r²SCAN+U run on Na3Ag3NiF8 (R-3m) finished: nearest neighbours (Ni–F) = 2.02 Å, nearest neighbours (Na–F) = 2.25 Å, nearest neighbours (Ag–F) = 2.48 Å
r2SCAN meta-GGA run on In5IrNa (No. 123) finished: mean Bader basin volume (Na) = 8.8 Å³, mean Bader basin volume (Ir) = 25.5 Å³, mean Bader basin volume (In) = 25.3 Å³
r2SCAN meta-GGA run on TiCuAgS3 (No. 11) finished: field gradient Vzz (Ti) = -2.41 ×10²¹ V/m², field gradient's asymmetry (Ti) = 0.54, quadrupole coupling size (Ti) = 14.4 MHz, highest NQR line (Ti) = 2.99 MHz
r2SCAN meta-GGA run on Rh6TaSc (No. 225) finished: volume = 14.6 Å³ per atom
r²SCAN+rVV10 run on Ba2In2Bi3 (C2/m) finished: mean Bader charge (Ba) = 1.28 e, mean Bader charge (In) = 0.17 e, mean Bader charge (Bi) = -0.96 e
r2SCAN meta-GGA run on SnPtLaSi (No. 11) finished: colour CIELAB (L*) = 75, colour CIELAB (a*) = -2, colour CIELAB (b*) = 1, colour CIELAB (C*) = 2
r²SCAN+U run on PuNi2O6 (No. 58) finished: electrons per atom (filled shells, Ni 3d) = 8.1, band centre from the Fermi level (filled shells, Ni 3d) = -3.39 eV, electrons per atom (filled shells, Pu 6d) = 1.6, band centre from the Fermi level (filled shells, Pu 6d) = -4.51 eV, electrons per atom (filled shells, Pu 5f) = 4.7, band centre from the Fermi level (filled shells, Pu 5f) = -2.36 eV
r2SCAN meta-GGA run on Sc4Mg3S8 (No. 12) finished: shear modulus = 54.7 GPa, Young's modulus = 134 GPa, Poisson ratio = 0.22, density = 3.00 g/cm³, hydrostatic bulk modulus = 80.4 GPa, universal anisotropy index = 0.15
r2SCAN meta-GGA run on AlZnRh2Ca2 (No. 72) finished: states at the Fermi level = 0.43 per eV per atom
r2SCAN meta-GGA run on Pd2TiIn (Fm-3m) finished: wavelength (dip in reflectance) = 440 nm, reflectance (dip in reflectance) = 36 %
r2SCAN meta-GGA run on CePd2Ga3 (P6/mmm) finished: largest spin moment within a sphere = 0.90 μB
r2SCAN meta-GGA run on Sc2RhGa (P4/mmm) finished: field gradient Vzz (Sc) = 1.87 ×10²¹ V/m², field gradient's asymmetry (Sc) = 0.96, quadrupole coupling size (Sc) = 9.94 MHz, highest NQR line (Sc) = 1.92 MHz, field gradient Vzz (Rh) = 1.62 ×10²¹ V/m², field gradient's asymmetry (Rh) = 0.00
r²SCAN+rVV10 run on Rb5TlI6 (C2/m) finished: band centre from the valence band top (filled shells, I 5p) = -0.87 eV
r2SCAN meta-GGA run on Ag5La3 (No. 43) finished: plasma frequency = 2.06 eV, rms Fermi velocity = 2.33 ×10⁵ m/s, resistivity times mean free path = 29.5 ×10⁻¹⁶ Ω m², lowest plasma frequency = 1.93 eV, highest plasma frequency = 2.15 eV, resistivity times mean free path along best axis = 27.8 ×10⁻¹⁶ Ω m²
r2SCAN meta-GGA run on Zn9AgPd2 (No. 123) finished: nearest neighbours (Pd–Zn) = 2.68 Å, nearest neighbours (Zn–Zn) = 2.68 Å, nearest neighbours (Ag–Zn) = 2.74 Å
r2SCAN meta-GGA run on nabimusaite (KCa12Si4O26S2F) finished: nearest neighbours (S–O) = 1.48 Å, nearest neighbours (Si–O) = 1.62 Å, nearest neighbours (Ca–O) = 2.26 Å, nearest neighbours (Ca–F) = 2.37 Å, nearest neighbours (K–O) = 2.90 Å